a-InGaO (In:Ga = 1:2), O atom (neighbours Ga at 1.83 Å (which has 3 O), Ga at 1.85 Å (4 O), Ga at 2.19 Å (4 O); 1.78 Å from the defect) at an O vacancy holding one H (charge 0; as H on metal; the missing O was bonded to 3 Ga; nearest metals Ga at 1.6 Å, Ga at 2.2 Å, Ga at 2.6 Å, Ga at 2.8 Å and Ga at 3.1 Å) by HSE06 on r²SCAN geometries (remark: a learned potential made the glass; this form is never the stable one in HSE06) -> s-orbital spin population in the atom's PAW sphere 0.006 electrons, atomic p spin population (PAW sphere) 0.079 electrons
a-GaZnO (Ga:Zn = 1:5), O atom (neighbours Zn at 1.94 Å (which has 3 O), Zn at 1.95 Å (4 O), Zn at 1.98 Å (4 O), Zn at 2.02 Å (4 O); 2.9 Å from the defect) at an O vacancy holding one H (charge 0; as H on metal; the missing O was bonded to 1 Ga and 2 Zn; nearest metals Ga at 1.6 Å, Zn at 1.9 Å, Zn at 1.9 Å, Zn at 2.9 Å and Ga at 3.2 Å) by r2SCAN (remark: a learned potential made the glass; it may ionize in a larger cell; this form is never the stable one in HSE06) -> s-orbital spin population in the atom's PAW sphere 0.006 electrons, atomic p spin population (PAW sphere) 0.054 electrons
In-Ga-Zn oxide (amorphous, 1:1:2 metal atomic ratio), In atom (neighbours O at 2.05, 2.09, 2.13, 2.16 and 2.18 Å; nearest metal Zn at 2.94 Å; 4.96 Å from the defect) at an O vacancy with one H 3.4 Å away (charge 0; as H on metal; the missing O was bonded to 2 Ga and 1 Zn; the metals nearest to the vacant site are Ga at 1.3 Å, Ga at 2.0 Å, Zn at 2.6 Å, Zn at 3.1 Å and Zn at 3.4 Å) by HSE06 on r²SCAN geometries (remark: a learned potential made the glass; this form is never the stable one in HSE06) -> s-orbital spin population in the atom's PAW sphere 0.003 electrons, atomic p spin population (PAW sphere) 0.002 electrons, l = 2 spin population in the atom's PAW augmentation sphere 0.001 electrons
In-Ga-Zn oxide (amorphous, 1:1:4 metal atomic ratio), Zn atom (neighbours O at 1.95, 1.96 and 1.98 Å; nearest metal Zn at 2.72 Å; 1.78 Å from the defect) with the most spin in its sphere at an O vacancy (charge +1; the missing O was bonded to 4 Zn; nearest metals Zn at 1.8 Å, Zn at 2.1 Å, Zn at 3.1 Å, Zn at 3.2 Å and In at 3.4 Å) by LAK on r²SCAN geometries (remark: a learned potential made the glass; it may ionize in a larger cell; this form is never the stable one in HSE06) -> s-orbital spin population in the atom's PAW sphere 0.063 electrons, atomic p spin population (PAW sphere) 0.054 electrons, l = 2 spin population in the atom's PAW augmentation sphere 0.004 electrons
In-Ga-Zn oxide (amorphous, 3:2:1 metal atomic ratio), O atom (neighbours Ga at 1.85 Å (which has 4 O), In at 2.07 Å (4 O), In at 2.22 Å (5 O); 2.97 Å from the defect) at an O vacancy holding one H (charge 0; as H on metal; the missing O was bonded to 4 In; nearest metals In at 2.1 Å, In at 2.1 Å, In at 2.1 Å, In at 2.6 Å and In at 2.9 Å) by LAK on r²SCAN geometries (remark: a learned potential made the glass; it may ionize in a larger cell; this form is never the stable one in HSE06) -> s-orbital spin population in the atom's PAW sphere 0.002 electrons, atomic p spin population (PAW sphere) 0.049 electrons
amorphous In-Ga-Zn oxide (In:Ga:Zn = 5:1:6), O atom (neighbours Zn at 1.91 Å (which has 4 O), Zn at 2.06 Å (4 O), Zn at 2.07 Å (4 O), In at 2.14 Å (2 O); 3.1 Å from the defect) at an O vacancy holding one H (charge 0; as H on metal; the missing O was bonded to 2 In and 2 Zn; nearest metals In at 1.6 Å, In at 2.1 Å, Zn at 2.3 Å, Zn at 3.1 Å and Zn at 3.5 Å) by r2SCAN (remark: a learned potential made the glass; it may ionize in a larger cell; this form is never the stable one in HSE06) -> s-orbital spin population in the atom's PAW sphere 0.005 electrons, atomic p spin population (PAW sphere) 0.052 electrons
low-density amorphous structure of InGaZnO$_4$ at 4.75 grams per cubic centimetre, Ga atom (neighbours O at 1.78, 1.84, 1.86 and 1.97 Å; nearest metal Ga at 2.94 Å; 3.69 Å from the defect) at an O vacancy with one H 3.6 Å away (charge 0; as H on metal; the missing O was bonded to 1 In, 2 Ga and 1 Zn; the metals nearest to the vacant site are Ga at 1.8 Å, Zn at 2.7 Å, Ga at 3.0 Å, Ga at 3.4 Å and Ga at 3.7 Å) by HSE06 on r²SCAN geometries (remark: a learned potential made the glass; this form is never the stable one in HSE06) -> s-orbital spin population in the atom's PAW sphere 0.002 electrons, atomic p spin population (PAW sphere) 0.004 electrons, l = 2 spin population in the atom's PAW augmentation sphere 0.001 electrons
In-Ga-Zn oxide (amorphous, 1:3:6 metal atomic ratio), H atom (neighbours Ga at 1.59 Å (which has 3 O), Zn at 1.72 Å (4 O); nearest O at 2.29 and 2.48 Å) at an O vacancy with one H 4.0 Å away (charge 0; as H on metal; the missing O was bonded to 1 Ga and 3 Zn; the metals nearest to the vacant site are Zn at 1.6 Å, Zn at 1.7 Å, Zn at 1.8 Å, Zn at 3.5 Å and Zn at 3.5 Å) by r2SCAN (remark: a learned potential made the glass; this form is never the stable one in HSE06) -> s-orbital spin population in the atom's PAW sphere 0.004 electrons
a-GaZnO (Ga:Zn = 2:1), Zn atom (neighbours O at 1.93, 1.95 and 1.96 Å; nearest metal Zn at 2.86 Å; 1.76 Å from the defect) at an O vacancy (charge +1; the missing O was bonded to 2 Ga and 2 Zn; nearest metals Zn at 1.8 Å, Zn at 1.8 Å, Ga at 2.1 Å, Ga at 2.4 Å and Ga at 3.5 Å) by r2SCAN (remark: a learned potential made the glass; this form is never the stable one in HSE06) -> s-orbital spin population in the atom's PAW sphere 0.022 electrons, atomic p spin population (PAW sphere) 0.024 electrons, l = 2 spin population in the atom's PAW augmentation sphere 0.015 electrons
a-GaZnO (Ga:Zn = 1:1), Ga atom (neighbours O at 1.82, 1.83, 1.83 and 1.98 Å; nearest metal Ga at 3.00 Å; 4.38 Å from the defect) at an O vacancy with one H 3.2 Å away (charge 0; as H on metal; the missing O was bonded to 2 Ga and 1 Zn; the metals nearest to the vacant site are Ga at 1.6 Å, Zn at 1.7 Å, Zn at 2.6 Å, Ga at 3.1 Å and Ga at 3.2 Å) by HSE06 on r²SCAN geometries (remark: a learned potential made the glass; this form is never the stable one in HSE06) -> s-orbital spin population in the atom's PAW sphere 0.001 electrons, atomic p spin population (PAW sphere) 0.002 electrons, l = 2 spin population in the atom's PAW augmentation sphere 0.001 electrons
amorphous In-Ga-Zn oxide (In:Ga:Zn = 2:1:1), Ga atom (neighbours O at 1.84, 1.89 and 1.95 Å; nearest metal In at 2.97 Å; 1.75 Å from the defect) with the most spin in its sphere at an O vacancy with one H 2.0 Å away (charge 0; as H on metal; the missing O was bonded to 1 In, 1 Ga and 1 Zn; the metals nearest to the vacant site are Ga at 1.7 Å, In at 2.3 Å, Zn at 2.6 Å, Zn at 2.9 Å and Ga at 3.4 Å) by r2SCAN (remark: a learned potential made the glass; this form is never the stable one in HSE06) -> s-orbital spin population in the atom's PAW sphere 0.131 electrons, atomic p spin population (PAW sphere) 0.123 electrons, l = 2 spin population in the atom's PAW augmentation sphere 0.000 electrons
amorphous In-Ga-Zn oxide (In:Ga:Zn = 1:4:1), Ga atom (neighbours O at 1.90, 1.92, 1.97 and 2.07 Å; nearest metal In at 3.11 Å; 1.79 Å from the defect) with the most spin in its sphere at an O vacancy (charge +1; the missing O was bonded to 3 Ga; nearest metals Ga at 1.8 Å, Ga at 2.1 Å, Ga at 3.0 Å, Zn at 3.1 Å and Ga at 3.5 Å) by HSE06 on r²SCAN geometries (remark: a learned potential made the glass; this form is never the stable one in HSE06) -> s-orbital spin population in the atom's PAW sphere 0.132 electrons, atomic p spin population (PAW sphere) 0.107 electrons, l = 2 spin population in the atom's PAW augmentation sphere 0.008 electrons
In-Ga-Zn oxide (amorphous, 1:2:1 metal atomic ratio), H atom (neighbours Ga at 1.59 Å (which has 3 O), Zn at 1.78 Å (3 O); nearest O at 2.15 and 2.53 Å) at an O vacancy with one H 3.4 Å away (charge 0; as H on metal; the missing O was bonded to 1 In, 2 Ga and 1 Zn; the metals nearest to the vacant site are In at 1.8 Å, Zn at 2.0 Å, Ga at 2.5 Å, Ga at 3.2 Å and Ga at 3.3 Å) by r2SCAN (remark: a learned potential made the glass; this form is never the stable one in HSE06) -> s-orbital spin population in the atom's PAW sphere -0.001 electrons
In-Ga-Zn oxide (amorphous, 1:3:2 metal atomic ratio), Zn atom (neighbours O at 1.86 and 1.89 Å; nearest metal Ga at 2.79 Å; 1.39 Å from the defect) at an O vacancy with one H 3.9 Å away (charge 0; as H on metal; the missing O was bonded to 2 Ga and 1 Zn; the metals nearest to the vacant site are Zn at 1.4 Å, Ga at 1.9 Å, Ga at 2.3 Å, Zn at 3.1 Å and Zn at 3.7 Å) by r2SCAN (remark: a learned potential made the glass; this form is never the stable one in HSE06) -> s-orbital spin population in the atom's PAW sphere 0.040 electrons, atomic p spin population (PAW sphere) 0.055 electrons, l = 2 spin population in the atom's PAW augmentation sphere 0.019 electrons
amorphous In-Ga oxide (In:Ga = 1:1), O atom (neighbours Ga at 1.84 Å (which has 4 O), Ga at 1.84 Å (3 O), Ga at 2.06 Å (6 O); 3.72 Å from the defect) at an O vacancy holding one H (charge 0; as H on metal; the missing O was bonded to 1 In and 2 Ga; nearest metals Ga at 2.0 Å, Ga at 2.3 Å, In at 2.4 Å, In at 2.7 Å and In at 3.5 Å) by LAK on r²SCAN geometries (remark: a learned potential made the glass; this form is never the stable one in HSE06) -> s-orbital spin population in the atom's PAW sphere 0.005 electrons, atomic p spin population (PAW sphere) 0.079 electrons